Calculations on Pb substituting for Sn in Y6NiSn2 in P-62m (1 in 6) with DFT (r2SCAN) yield a density of states N(E) averaged over approximately EF ± 0.4 eV of 1.226 states/eV per atom.
With BLYP, we obtain for Te substituting for Se in Sc5SeS4 in R-3m (1 in 4) a density of states N(E) averaged over approximately EF ± 0.4 eV of 0.572 states/eV per atom.
With MS-B86bl, we obtain for SrMg2Pt in R3m a density of states N(E) averaged over approximately EF ± 0.4 eV of 0.533 states/eV per atom.
With DFT (r2SCAN), we obtain for a neutral Ba-on-Sr antisite in orthorhombic Ba3CaSr2 in Cmmm, orthorhombic (24-atom simulation cell) a density of states N(E) averaged over approximately EF ± 0.4 eV of 1.430 states/eV per atom.
Calculations on substitutional Zr on the Hf site in monoclinic C3HfTi5 in C2/m, monoclinic (1/4 substitution) with r2SCAN+SOC yield a density of states N(E) averaged over approximately EF ± 0.4 eV of 0.612 states/eV per atom.
With DFT (LDA), we obtain for As substituting for Co in MnCo2Ge in Fm-3m (25% As) a density of states N(E) averaged over approximately EF ± 0.4 eV of 0.911 states/eV per atom, a spin polarization around the Fermi energy of -25.11 %, a total spin magnetic moment of the cell of 8.182 Bohr magnetons and a largest on-site spin moment of 2.982 Bohr magnetons.
Calculations on a neutral Ru-on-Sc antisite in ScTaRuIr in F-43m (32-atom cell) with DFT (LDA) yield a density of states N(E) averaged over approximately EF ± 0.4 eV of 0.717 states/eV per atom.
With hybrid DFT (HSE06), we obtain for tetragonal Al2LaPdPt in P4/nmm, tetragonal a density of states N(E) averaged over approximately EF ± 0.4 eV of 0.566 states/eV per atom.
With DFT (PBEsol), we obtain for Ti substituting for Nb (14-fold site) in Nb8N in P42/mnm (1 in 32) a density of states N(E) averaged over approximately EF ± 0.4 eV of 0.915 states/eV per atom.
With hybrid DFT (HSE06), we obtain for monoclinic Cu4Hf3Si4 in C2/m, monoclinic a density of states N(E) averaged over approximately EF ± 0.4 eV of 0.308 states/eV per atom.
With hybrid DFT (HSE06), we obtain for tetragonal FeGaZr4 in P4/mcc, tetragonal a density of states N(E) averaged over approximately EF ± 0.4 eV of 0.785 states/eV per atom.
With DFT (r2SCAN), we obtain for Li substituting for Mg (next to 1 Au, 8 Mg and 3 Pt) in Mg7Pt2Au2 in Imm2 (4.76% Li) a density of states N(E) averaged over approximately EF ± 0.4 eV of 0.309 states/eV per atom.